Calculated properties

We ran binary-encounter-Bethe (BEB) theory on Hartree-Fock orbitals with an ωB97M-V threshold on gaseous Si(CF3)4 (name: tetrakis(trifluoromethyl)silane) (remark: not checked against measurements; its ionization threshold is unsure) and found that its electron collisional ionisation rate coefficient in a Maxwellian plasma with kT_e = 2 eV is 4.1e-17 m³/s, its electron collisional ionisation rate coefficient in a Maxwellian plasma with kT_e = 3 eV is 5.7e-16 m³/s, its electron collisional ionisation rate coefficient in a Maxwellian plasma with kT_e = 5 eV is 6.6e-15 m³/s and its electron collisional ionisation rate coefficient in a Maxwellian plasma with kT_e = 10 eV is 6e-14 m³/s.

When N at the coincidence interface of Mo(110) with N-terminated wurtzite AlN(000-1) (0.84 nm² of interface per solute atom, surface cell ratio 6:5, relative rotation 19.5°, residual AlN strain 1.4% / -0.6%) is calculated with r2SCAN meta-GGA (remark: not checked against measurements; an idealized interface, with no sites tried inside the AlN; includes a transfer of charge that parted faces wouldn't have), the free-surface segregation energy (interstitial, bulk Mo reference, solute on the AlN fracture face, negative = binding) is -0.67 eV.

We ran HSE06 hybrid DFT on an O vacancy occupied by a single H atom in amorphous In-Ga-Zn-O (In:Ga:Zn = 1:3:2) (mean over 3 sites with 2 In + 1 Ga + 1 Zn around the site) (remark: a learned potential made the glass; not checked against measurements; leaves out levels buried in the valence band; some of its traps are shallow in r2SCAN, and may ionise in a larger cell) and found that its EKS − E_CBM for the filled defect level, q = -1 is -0.99 eV.

We ran r2SCAN meta-GGA on an O atom (bonded to 1 In, 1 Ga and 2 Zn; 2.95 Å from the defect) at an O vacancy (charge 0; the missing O was bonded to 1 Ga and 2 Zn; nearest metals Zn at 1.8 Å, Zn at 2.4 Å, Ga at 3.5 Å, Zn at 3.6 Å and Zn at 3.6 Å) in amorphous InGaZnO4 (remark: such values missed their lab check; a learned potential made the glass; it may ionize in a larger cell; includes a lasting rearrangement of the glass) and found that its ¹⁷O C_Q is -2.38 MHz and its EFG asymmetry parameter η is 0.42.

We ran PW6B95-D3(BJ)//ωB97X-D3(BJ) on the gas-phase oxidative addition PtCl2(CO) + SiH4 → PtH(SiH3)Cl2(CO) (remark: the same calculation in ωB97M-V missed its lab check on activation energies; part of the path wasn't followed, so the barrier may be higher) and found that its singlet TS enthalpy at 298 K with respect to the isolated reactants (step 2 of 2) is -90.4 kJ/mol.

When the gas-phase dissociative electron attachment e⁻ + SiMe2F(NHSiMe3) → SiMeF(NHSiMe3) + CH3⁻ is calculated with r2SCAN-D4//ωB97X-D3(BJ) (remark: not checked against measurements), the thermochemical threshold at 0 K is 3.87 eV.

We ran HSE06 hybrid DFT on magnesium hopping between interstitial positions in Si (path: the lowest for long-range travel, charge +2) and found that its migration energy is 1.08 eV.

When an O atom (bonded to 2 In and 2 Ga at 2.05 to 2.17 Å) in a-InGaO (In:Ga = 1:2) (melt-quench model no. 1, without defects) is calculated with r2SCAN meta-GGA (remark: such values missed their lab check; a learned potential made the glass), the ¹⁷O C_Q is -2.39 MHz and the EFG asymmetry parameter η is 0.70.

When [La(OH)4(H2O)3]⁻ in aqueous solution (capped trigonal prismatic, singlet) is calculated with B3LYP-D4/C-PCM with 12 explicit outer waters, the average La–O distance to the hydroxo ligands is 2.488 Å, the La–water bond distance (avg.) is 2.757 Å, the H-bond count with outer waters (solute as donor) is 9 and the number of hydrogen bonds accepted from outer-sphere water molecules is 11.

We ran scalar-relativistic PBE0 on an isolated neutral Na–Ti atom pair (zero of energy at infinitely separated atoms, lowest electronic state obtained) (remark: not checked against measurements) and found that its potential energy of interaction with the atoms 1.5 Å apart is 7.611 eV, its potential energy of interaction with the atoms 1.6 Å apart is 5.197 eV, its potential energy of interaction with the atoms 1.8 Å apart is 2.516 eV, its potential energy of interaction with the atoms 2 Å apart is 1.159 eV, its potential energy of interaction with the atoms 2.2 Å apart is 0.370 eV and its potential energy of interaction with the atoms 2.4 Å apart is -0.108 eV.

We ran r2SCAN+rVV10//rev-vdW-DF2 on CO2 adsorbed on the Rh (111) facet (remark: the same calculation in rev-vdW-DF2 missed its lab check; the slab's lower magnetic state isn't used) and found that its binding energy to the surface (negative if bound) is -0.27 eV and its formation energy taking H2O(g), CH4(g) and H2(g) as reference states is 2.06 eV.

We ran r2SCAN meta-GGA on La:HfO2 (polar Pca2_1, 12.5% cation substitution, dopants clustered on adjacent sites, compensating vacancies on 3.12% of O sites) (Hf28La4O62 cell at its equilibrium lattice parameters) (remark: the polar phase is strongly distorted) and found that its orientationally averaged static dielectric constant, clamped cell is 27.3, its εa at fixed strain (static, long axis) is 22.2, its strain-clamped static dielectric constant εbb is 30.7 and its εc at fixed strain (static, polar axis) is 29.1.